Compound  Case  Method  Remark  pre-reaction adsorption energy (negative = favorable) [eV]  Energy of the product state with respect to the non-interacting reactants [eV]
Cl-covered Si₀.₅Ge₀.₅(100) surface (2×1, 1 Cl on each dimer atom)  etch step (*GeCl)(*Si)2SiCl + HCl(g) → (*Si)2SiCl2 + *GeHCl (HCl breaking the Si-Ge dimer bond), Si site, nearest neighbors before the step: Cl 2.05 Å, Si 2.34 Å, Si 2.36 Å, Ge 2.47 Å, bond broken: 2.47 Å, cell area: 1.22 nm²  r2SCAN+rVV10  not checked against measurements; one random arrangement of the alloy  -0.17  -0.11